monoclinic K₂TcI₂Br₄ (C2/m, #12) by HSE06 -> theoretical band gap 2.4 eV
monoclinic Bi₃CmS₆ (P2₁/m, #11) by r2SCAN+rVV10 -> mean Bader basin volume (Bi) 22.7 Å³, mean Bader basin volume (Cm) 19.2 Å³, mean Bader basin volume (S) 27.7 Å³
CoVO3 (P-1) by r2SCAN+U -> elastic constant (C45) 2.5 GPa, elastic constant (C46) -0.5 GPa, elastic constant (C56) -4.7 GPa
monoclinic CsMoF₅ (C2/c, #15) by r2SCAN+U -> electrons per atom (filled shells, Cs 5p) 6.0, band centre from the valence band top (filled shells, Cs 5p) -6.09 eV, electrons per atom (filled shells, Mo 4d) 3.4, band centre from the valence band top (filled shells, Mo 4d) -3.58 eV, electrons per atom (filled shells, F 2p) 5.6, band centre from the valence band top (filled shells, F 2p) -3.91 eV